First-principles data

Calculations on CsYSe2O8 (P-3m1, no. 164) with r2SCAN meta-GGA yield a minimum Se–O interatomic distance of 1.61 Å, a minimum Y–O interatomic distance of 2.23 Å and a minimum Cs–O interatomic distance of 3.38 Å.
With r²SCAN with HSE06 band edges, we obtain for an O vacancy defect (v_O) in KTP-type potassium germanyl phosphate (4a (0.23, 0.55, 0.69), allowed μi giving the lowest defect ΔHf) a formation energy for EF in the middle of the band gap of 1.23 eV.
Calculations on As on Si's site in La2Si2O7 (P1) (site 1a at 0.46 0.87 0.05) with HSE06 hybrid DFT yield a (1+/1-) transition level above the valence band of 3.65 eV, a (1+/1-) transition level below the conduction band of 2.51 eV, a (1-/3-) transition level above the valence band of 5.88 eV and a (1-/3-) transition level below the conduction band of 0.28 eV.
Calculations on the H interstitial (H_i) in rubidium triiodide (RbI3) (Pnma, no. 62) with r²SCAN+rVV10 with HSE06 band edges yield a number of unpaired electrons (q = +1) of 0.00, a number of unpaired electrons (q = 0) of 1 and a number of unpaired electrons (q = -1) of 0.00.
With r2SCAN meta-GGA, we obtain for a dilute Y dopant in full-Heusler AlFeCo2 (remark: it replaces Fe; with a chemical potential of -0.5 eV for the replaced atom) a solution energy relative to the elemental solute of 1.76 eV.
With r2SCAN meta-GGA, we obtain for a (10-11) slab of In5Ba6N (R-3c, no. 167) (top layer half a layer of N, then In) a displacement of surface nitrogen atoms away from the middle of the slab of -0.91 Å.
With r²SCAN with HSE06 band edges, we obtain for a substitutional Ba impurity at the Cs site (Ba_Cs) in CdRb2CsH5 (I4/mcm, no. 140) a (1+/0) donor level above the valence band of 3.44 eV and a donor ionization energy (1+/0) of 0.34 eV.
With r²SCAN with HSE06 band edges, we obtain for a substitutional Be impurity at the B site (Be_B) in Sr6CaZrB6O18 (R-3, no. 148) (growth conditions most conducive to defect formation) a formation energy in the +1 charge state with the Fermi level at the valence band maximum of 1.10 eV, a formation energy in the 0 charge state with the Fermi level at the valence band maximum of 2.40 eV and a formation energy in the -1 charge state with the Fermi level at the valence band maximum of 3.82 eV.
Calculations on a (100) slab of skutterudite iridium triphosphide (Im-3, no. 204) (top layer half a layer of P, then P and Ir, from the bulk band edges) with r2SCAN meta-GGA yield an ionisation energy of 4.7 eV.
Calculations on the H self-interstitial (H_i) in laurionite-type barium hydroxide iodide (growth conditions most conducive to defect formation) with r²SCAN+rVV10 with HSE06 band edges yield a formation energy for EF in the middle of the band gap of 1.26 eV.
Calculations on the complex formed by a Si-on-C antisite defect and the N interstitial (Si_C–N_i) in 4H-carborundum with HSE06 hybrid DFT (remark: Si_C–N_i(+3) can rearrange into a lower defect; Si_C–N_i can rearrange into a lower defect; shallow levels aren't counted) yield a highest stable charge state q_max of 3 e.
Calculations on a random solid solution of Hf0.875Zr0.125SiO4 (I41/amd, no. 141) with HSE06 hybrid DFT yield a calculated Eg^SOC of 6.77 eV.